| Compound | System | Functional | Remark | net Rh gain per ALD cycle at a substrate temperature of 200 °C [atoms/nm²] |
|---|---|---|---|---|
| thermal atomic layer deposition of Rh on the (111) face of rhodium from dicarbonyl(η5-ethylcyclopentadienyl)rhodium(I) and then CH3CH(CH3)OH | doses: 10 Pa for 2 s then 100 Pa for 10 s, with 5 s purges | a mean-field microkinetic model on optB88-vdW//rev-vdW-DF2 (worse than guessing on published processes) | this model missed its lab check; the model has no sink for the precursor's carbon, so any that stays limits growth; no growth of Rh, with solid C favoured; that may be false, as this functional puts deposition too far uphill | 0.048 |